Computed values

According to r²SCAN, the (20-21) surface of SrNi3In2 (P6/mmm) (no spin) has a surface formation energy of 1.1 J/m².
According to r²SCAN, the (101) surface of WGeSi (#129) has an E_vac − EF of 5.0 eV.
At the DD-r2SCANH with spin-orbit coupling level, MgHgSi₂P₄ (#82) shows a computed Eg of 2.3 eV.
According to RPBE, the (001) surface of Mn2IrAg (P4/mmm) (slab: large) (remark: relaxed again to a volume 8% larger than its try's) has an E_ads(H) from RPBE of -0.26 eV, an E_ads(N) from RPBE of -0.96 eV and a ΔE_H* − ΔE_N* (RPBE) of 0.70 eV.
At the Slack's formula on r2SCAN's elastic constants level, KTlLa₄O₄Te₃ (#65) shows a phonon thermal conductivity at T = 300 K (Slack model) of 0.6 W m-1 K-1.
According to r²SCAN, 1T-iridium ditelluride has a B0 of 52 GPa. When it is measured, the bulk modulus is 132 GPa.
According to r²SCAN, MgPd2Pt5 (I4/mmm) has a crystal density of 16.66 g/cm^3, a ΔE vs. competing phases of -11 meV per atom, a cohesive energy of 5.14 eV atom⁻¹ and a total density of states (TDOS) at EF of 0.85 per eV per atom.
According to r2SCAN+rVV10, Ca₈(OH)₁₄Te·H₂O (#8) has a V/N of 12 Å³/atom.
According to r2SCAN+rVV10, Li₃NbSe₄ (#33) has an enthalpy of formation of -1.1 eV atom⁻¹.
According to HSE06, Nd₂Bi₂Ti₃O₁₂ (#41) has a V/N of 13 Å³/atom.
At the r²SCAN level, InGaTe₂ (#160) shows a B0 of 17 GPa.
According to r²SCAN, Ca₁₄SnGe₁₇O₄₈ (#1) has an enthalpy of formation of -2.4 eV atom⁻¹.
At the r²SCAN level, the (100) surface of RePt₈ (#139) shows an E_vac − EF of 5.4 eV.
At the HSE06 level, Be₄TiN₄ (#13) shows a computed smallest valence-to-conduction band separation at the same k-point of 2.79 eV.
At the r2SCAN+rVV10 level, RbSc₇Ta₂B₁₆O₂ (#187) shows a crystal elongation from the Wulff construction of 1 and a proportion of the equilibrium particle surface occupied by the dominant facet type of 82 %.
According to r²SCAN, Li₆MgCd₃Sb₂O₁₂ (#3) has an optical dielectric constant calculated with r2SCAN of 3.77.